## Zr₆Si₂O₁₅F (Cm), far pair
hybrid DFT (HSE06) results
remark: doubtful: the reference from which the result counts may be unsound
pairwise interaction energy ΔE_int (positive = repulsive): -0.863 eV

## A15 V₃Sb, substitutional Bi on the Sb site, 1 in 8
DFT (PBEsol) results
mean density of states in a window of roughly ±0.4 eV centred on E_F: 0.830 states/eV per atom

## ZrTaC2 (P4/nmm), (100) surface, 6.4 Å film
MS1 results
remark: doubtful
mean density of states in a window of roughly ±0.2 eV centred on E_F: 0.498 states/eV per atom

## ScCr6Ge6 (P6/mmm), (10-11) surface, 7.6 Å film
DFT (LDA) results
remark: doubtful: the cells may be in different spin or electronic states, so their differences needn't come from the stated change
mean density of states in a window of roughly ±0.2 eV centred on E_F: 0.805 states/eV per atom

## Ir2Ni5Ga (Fmmm), Ge substituting for Ga, 1 in 4
optB86b-vdW results
remark: doubtful: it includes the strain energy of another functional's geometry
energy of substitution: 0.28 eV

## Ti₅WCo₄ (P4/mmm)
HISS results
mean density of states in a window of roughly ±0.2 eV centred on E_F: 0.603 states/eV per atom

## Pd8AuSn6 (R-3), (10-11) surface, 12.4 Å film
DFT (PBEsol) results
surface energy σ: 1.17 J/m²

## CaScS₂ (R-3m)
DFT (r2SCAN) results
unit-cell edge length a: 3.806 Å
c-axis length: 19.09 Å

## Ag₆ZnGa (P4/mmm), neutral Zn-site vacancy, 32-atom cell, from the pure elements
r²SCAN+D4 results
formation energy: 0.82 eV

## Ta₄Nb₅ (P-3m1)
PET-OMat-S (machine-learned potential) results
K_0: 175 GPa

## Ag₆SnSb (P4/mmm), substitutional Mg on the Sn site, 1 in 4
PET-OMat-S (machine-learned potential) results
energy of substitution: -0.58 eV

## PdAuO₂ (P6₃/mmc), neutral Au antisite on the Pd site, 32-atom cell, from the pure elements
DFT (PBEsol) results
formation energy: 1.57 eV